DFT results

## monoclinic VBO$_4$ (space group P2$_1$/c, No. 14)
DFT-r2SCAN results
D$_{calc}$: 2.32 g/cm³
decomposition energy (negative if stable): 24 meV/atom
cohesion energy: 6.19 eV per atom

## tetragonal Sr$_6$MgFe$_2$WO$_{14}$ (space group P4/n, No. 85)
r2SCAN+U results
D$_{calc}$: 5.74 g/cm³
decomposition energy (negative if stable): 22 meV/atom
Fermi-level density of states: 0.05 per eV per atom

## rhombohedral Pt$_3$In$_2$P$_2$ (space group R$\bar{3}$m, No. 166)
r2SCAN+rVV10 results
D$_{calc}$: 11.47 g/cm³
decomposition energy (negative if stable): 250 meV/atom
cohesion energy: 4.83 eV per atom
Fermi-level density of states: 0.22 per eV per atom

## Tl2CuTaTe4 (space group No. 15)
r2SCAN+rVV10 results
D$_{calc}$: 7.45 g/cm³
decomposition energy (negative if stable): 36 meV/atom
cohesion energy: 3.67 eV per atom

## δ-Ga$_2$O$_3$
r2SCAN+U results
D$_{calc}$: 6.26 g/cm³
experiment: Ga2O3 (α, corundum, R-3c): density 6.4666 g/cm³

## tetragonal PtSnGe$_2$As$_4$ (space group I$\bar{4}$2m, No. 121)
HSE06+D3 results
D$_{calc}$: 6.71 g/cm³
decomposition energy (negative if stable): 301 meV/atom

## triclinic Y$_{18}$MnMo$_5$O$_{36}$ (space group P1, No. 1)
r2SCAN+U results
D$_{calc}$: 5.28 g/cm³
decomposition energy (negative if stable): 9 meV/atom

## orthorhombic CsRbAg$_2$PdTe$_3$ (space group Cmce, No. 64)
r2SCAN+rVV10 results
D$_{calc}$: 6.26 g/cm³
decomposition energy (negative if stable): 66 meV/atom
cohesion energy: 3.10 eV per atom
Fermi-level density of states: 0.39 per eV per atom

## cubic SrMoO3 (space group Pm-3m)
DFT-r2SCAN results
D$_{calc}$: 6.07 g/cm³
decomposition energy (negative if stable): -7 meV/atom
cohesion energy: 5.83 eV per atom
Fermi-level density of states: 0.28 per eV per atom
experiment: density 6.12 g/cm³ (perovskite, from unit-cell volume)

## triclinic Ga$_7$RhO$_{12}$ (space group P$\bar{1}$, No. 2)
DFT-HSE06 results
D$_{calc}$: 6.11 g/cm³
decomposition energy (negative if stable): -1 meV/atom

## trigonal Ir$_2$Be (space group P$\bar{3}$m1, No. 164)
r2SCAN+rVV10 results
D$_{calc}$: 17.53 g/cm³
decomposition energy (negative if stable): 234 meV/atom
cohesion energy: 6.50 eV per atom
Fermi-level density of states: 0.60 per eV per atom

## rhombohedral Ge$_{31}$TcTe$_{32}$ (space group R3m, No. 160)
r2SCAN+rVV10 results
D$_{calc}$: 6.19 g/cm³
decomposition energy (negative if stable): 62 meV/atom
cohesion energy: 3.34 eV per atom
Fermi-level density of states: 0.00 per eV per atom

## cubic Lu$_2$Sc$_6$N$_7$ (space group Fm$\bar{3}$m, No. 225)
DFT-r2SCAN results
D$_{calc}$: 6.22 g/cm³
decomposition energy (negative if stable): 37 meV/atom
cohesion energy: 6.41 eV per atom
Fermi-level density of states: 0.20 per eV per atom

## Zr4Mn3Fe3Co2 (space group Amm2)
DFT-r2SCAN results
D$_{calc}$: 7.38 g/cm³
decomposition energy (negative if stable): 23 meV/atom
cohesion energy: 4.86 eV per atom
Fermi-level density of states: 0.41 per eV per atom

## rhombohedral Mg$_2$B$_3$ (space group R$\bar{3}$m, No. 166)
DFT-r2SCAN results
D$_{calc}$: 2.51 g/cm³
decomposition energy (negative if stable): 3 meV/atom
cohesion energy: 4.56 eV per atom
Fermi-level density of states: 0.23 per eV per atom

## rhombohedral MgIn$_{10}$Se$_{10}$S$_6$ (space group R3m, No. 160)
DFT-r2SCAN results
D$_{calc}$: 5.20 g/cm³
decomposition energy (negative if stable): 22 meV/atom
cohesion energy: 3.31 eV per atom

## Al15GeTe8S16 (space group Cm)
r2SCAN+rVV10 results
D$_{calc}$: 3.30 g/cm³
decomposition energy (negative if stable): 40 meV/atom
cohesion energy: 4.19 eV per atom

## monoclinic Ti$_9$C$_6$Bi$_2$ (space group Cm, No. 8)
DFT-r2SCAN results
D$_{calc}$: 6.38 g/cm³
cohesion energy: 6.22 eV per atom
Fermi-level density of states: 0.459 per eV per atom

## Ba4Mg4SbAs3F4 (space group P4mm)
DFT-r2SCAN results
D$_{calc}$: 4.63 g/cm³
decomposition energy (negative if stable): 7 meV/atom
cohesion energy: 4.13 eV per atom

## rhombohedral MgSnF$_6$ (space group R$\bar{3}$, No. 148)
r2SCAN+rVV10 results
D$_{calc}$: 4.22 g/cm³
decomposition energy (negative if stable): -87 meV/atom
cohesion energy: 4.51 eV per atom

## trigonal BiSeI (space group P321, No. 150)
rev-vdW-DF2 results
D$_{calc}$: 6.29 g/cm³
decomposition energy (negative if stable): 21 meV/atom
experiment: BiSeI (Pnma): density 7.16 g/cm³ (298 K, X-ray)

## tetragonal Hf$_4$SbTe (space group P4/nmm, No. 129)
DFT-r2SCAN results
D$_{calc}$: 12.17 g/cm³
decomposition energy (negative if stable): 126 meV/atom
cohesion energy: 5.49 eV per atom
Fermi-level density of states: 0.56 per eV per atom

## cubic TlMn$_7$O$_{12}$ (space group Im$\bar{3}$, No. 204)
DFT-r2SCAN results
D$_{calc}$: 6.41 g/cm³
decomposition energy (negative if stable): 71 meV/atom
cohesion energy: 4.84 eV per atom
Fermi-level density of states: 0.17 per eV per atom

## HgMnTeO6 (space group P321)
r2SCAN+U results
D$_{calc}$: 7.45 g/cm³
decomposition energy (negative if stable): 75 meV/atom

## triclinic CaN$_9$ (space group P$\bar{1}$, No. 2)
DFT-r2SCAN results
D$_{calc}$: 1.54 g/cm³
decomposition energy (negative if stable): 53 meV/atom
cohesion energy: 4.67 eV per atom
Fermi-level density of states: 0.43 per eV per atom

## rhombohedral CoTaN$_2$ (space group R$\bar{3}$m, No. 166)
DFT-r2SCAN results
D$_{calc}$: 8.98 g/cm³
decomposition energy (negative if stable): 235 meV/atom
cohesion energy: 6.15 eV per atom
Fermi-level density of states: 0.18 per eV per atom

## orthorhombic Li$_2$CdSiSe$_4$ (space group Pmn2$_1$, No. 31)
DFT-r2SCAN results
D$_{calc}$: 4.06 g/cm³
decomposition energy (negative if stable): -19 meV/atom
cohesion energy: 3.35 eV per atom

## triclinic Na$_7$CaSi$_8$O$_7$N$_9$ (space group P1, No. 1)
r2SCAN+rVV10 results
D$_{calc}$: 2.98 g/cm³
decomposition energy (negative if stable): 26 meV/atom
cohesion energy: 5.38 eV per atom

## K3SbSe3 (space group P213)
r2SCAN+rVV10 results
D$_{calc}$: 3.45 g/cm³
decomposition energy (negative if stable): -94 meV/atom
cohesion energy: 3.08 eV per atom

## monoclinic Ti$_4$MoN$_6$ (space group C2/m, No. 12)
DFT-r2SCAN results
D$_{calc}$: 5.59 g/cm³
cohesion energy: 6.35 eV per atom
Fermi-level density of states: 0.39 per eV per atom

## rhombohedral LiAl$_2$V$_3$O$_8$ (space group R$\bar{3}$m, No. 166)
DFT-r2SCAN results
D$_{calc}$: 4.19 g/cm³
decomposition energy (negative if stable): 25 meV/atom
cohesion energy: 6.10 eV per atom

## orthorhombic SiC (space group Pnma, No. 62)
DFT-r2SCAN results
D$_{calc}$: 3.14 g/cm³
cohesion energy: 6.37 eV per atom
experiment: SiC (phase not stated): density 3211 kg/m³ (whisker), cohesive energy 283 kcal/mol, or 6.14 eV per atom (heat of vaporization)